Computed values

| Compound | Case | Functional | Remark | Result |
|---|---|---|---|---|
| amorphous ternary oxide containing gallium and zinc in a mole ratio of 2 to 1 | Ga atom (bonded to 4 O; 3.70 Å from the defect) at an O vacancy with one H 2.3 Å away (charge -1; as H on metal; the missing O was bonded to 2 Ga and 1 Zn; the metals nearest to the vacant site are Zn at 1.2 Å, Ga at 1.7 Å, Ga at 2.5 Å, Ga at 3.0 Å and Ga at 3.1 Å) | LAK on r2SCAN geometries | such values missed their lab check; a learned potential made the glass; metals trap two of the electrons; the sign means little, as η is near 1 | ⁷¹Ga QCC (C_Q) 17.8 MHz |
| amorphous ternary oxide containing gallium and zinc in a mole ratio of 1 to 1 | Ga atom (bonded to 4 O at 1.81 to 1.97 Å), quenched sample no. 8, free of defects | HSE06 on r2SCAN geometries | such values missed their lab check; a learned potential made the glass | ⁷¹Ga QCC (C_Q) -21.1 MHz |
| amorphous Ga-Zn oxide (Ga:Zn = 5:1) | Ga atom (bonded to 5 O; 3.80 Å from the defect) at interstitial H (charge -1; as H on metal; nearest metals Ga at 1.7 Å, Ga at 1.9 Å, Ga at 2.7 Å, Ga at 3.3 Å and Ga at 3.4 Å) | LAK on r2SCAN geometries | such values missed their lab check; a learned potential made the glass; usually not the lowest form at this charge | ⁷¹Ga QCC (C_Q) -23.6 MHz |
| amorphous ternary oxide containing indium and gallium in a mole ratio of 1 to 2 | Ga atom (bonded to 6 O; 3.71 Å from the defect) at an O vacancy (charge +2; the missing O was bonded to 1 In and 2 Ga; nearest metals Ga at 1.7 Å, Ga at 2.0 Å, In at 2.5 Å, Ga at 3.0 Å and Ga at 3.0 Å) | HSE06 on r2SCAN geometries | such values missed their lab check; a learned potential made the glass | ⁷¹Ga QCC (C_Q) -12.4 MHz |
| amorphous In-Ga-Zn oxide (In:Ga:Zn = 1:4:1) | Ga atom (bonded to 4 O at 1.81 to 1.92 Å), defect-free, quenched sample 6 | r²SCAN | such values missed their lab check; a learned potential made the glass; the sign means little, as η is near 1 | ⁷¹Ga QCC (C_Q) -17.3 MHz; ηQ 0.91 |
| amorphous In-Ga oxide (In:Ga = 1:5) | Ga atom (bonded to 5 O; 3.66 Å from the defect) at interstitial H (charge -1; as H on metal; nearest metals Ga at 1.5 Å, Ga at 3.0 Å, Ga at 3.0 Å, Ga at 3.2 Å and Ga at 3.3 Å) | LAK on r2SCAN geometries | such values missed their lab check; a learned potential made the glass; usually not the lowest form at this charge | ⁷¹Ga QCC (C_Q) 16.2 MHz |
| low-density amorphous InGaZnO4 (5.53 g/cm³) | Ga atom (bonded to 5 O; to 6 O without the defect; 3.87 Å from the defect) at an O vacancy with one H 2.7 Å away (charge -1; as H on metal; the missing O was bonded to 1 Ga and 2 Zn; the metals nearest to the vacant site are Ga at 1.4 Å, Zn at 1.8 Å, Ga at 2.9 Å, Zn at 3.4 Å and Ga at 3.7 Å) | r²SCAN | such values missed their lab check; a learned potential made the glass; metals trap two of the electrons, and in HSE06 such forms are almost never as stable as charge +1 | ⁷¹Ga QCC (C_Q) -27.7 MHz; ηQ 0.83 |
| amorphous ternary oxide containing gallium and zinc in a mole ratio of 1 to 2 | Ga atom (bonded to 4 O; 3.57 Å from the defect) at interstitial H (charge -1; as H on metal; nearest metals Zn at 1.6 Å, Zn at 1.6 Å, Ga at 3.0 Å, Zn at 3.5 Å and Zn at 3.6 Å) | LAK on r2SCAN geometries | such values missed their lab check; a learned potential made the glass; usually not the lowest form at this charge; includes a lasting rearrangement of the glass | ⁷¹Ga QCC (C_Q) -15.5 MHz |